First-principles data

* Ga2Al2SiGeO10 [P1]: GGA-PBE (remark: doubtful) harmonic average of the effective mass of holes over crystal directions 3.052 m_e
* BeZnSeTe [P3m1], Al_Be defect, 1 in 9: GGA-PBEsol theoretical maximum gap around the Fermi energy 1.184 eV, theoretical ε(lowest unoccupied) − ε(highest occupied) 0.000 eV
* wurtzite gallium phosphide [P6_3mc], (10-10) surface plane, 6.7 Å film: r²SCAN (remark: doubtful: it includes the strain energy of another functional's geometry) surface formation energy 0.76 J/m^2 [measured: GaP (zinc-blende, F-43m): surface energy 1.9 J/m² ((110) face)]
* ordered Si1.5Ge0.5C [P2_1], P_C defect (site 1 of 2), 1 in 8: GGA-PBEsol (remark: doubtful) total magnetic moment per cell 0.091 μB, largest on-site spin moment 0.001 μB
* Ti2CGe MAX phase: GGA-PBEsol DOS within ~0.4 eV of EF 0.387 states/eV per atom
* ordered CdS0.5Se0.5 [P3m1], (11-20) surface plane, 6.3 Å film: MACE-MPA-0 (machine-learned potential) surface formation energy 0.28 J/m^2
* PdNi3GeSi [P2_1/m], (010) surface plane, 7.5 Å film: DFT-LDA DOS within ~0.2 eV of EF 0.560 states/eV per atom
* In2Ga2AlSb5 [R3m], (11-20) surface plane, 9.0 Å film: r²SCAN average nearest-neighbor distance 2.700 Å, slab thickness between the outermost nuclei 7.722 Å, minimum atomic pair distance r_min 2.636 Å
* SnSSe [P3m1], 2D sheet, 2 layers: DFT-LDA valence band maximum below the vacuum level 6.37 eV
* InScZnO4 [R3m], (11-20) surface, 6.8 Å film: GGA-PBE E_vac − E_CBM 3.39 eV
* Bi2Sb2S3Te3 [Cm], (010) surface, 4.1 Å film: GGA-PBE E_vac − E_CBM 3.23 eV
* B1 yttrium nitride, (001) surface plane, 4.9 Å film: PET-OMAD-S+D3(BJ) (machine-learned potential) surface formation energy 1.55 J/m^2
* Ta5VC6 [C2/m], (100) surface plane, 19.8 Å film: DFT-LDA DOS within ~0.2 eV of EF 0.314 states/eV per atom
* MgSn3O4 [Pmm2], 2D sheet, 1 layer: DFT-LDA energy of cleavage 0.43 J/m^2
* MgSiO3 (magnesium metasilicate) [C2/m], (100) surface plane, 18.5 Å film: GGA-PBEsol E_vac − E_CBM 3.31 eV
* TaVO5 [Pmn21], (100) surface, 7.5 Å film: GGA-PBE average nearest-neighbor distance 1.754 Å, slab thickness between the outermost nuclei 6.343 Å, minimum atomic pair distance r_min 1.606 Å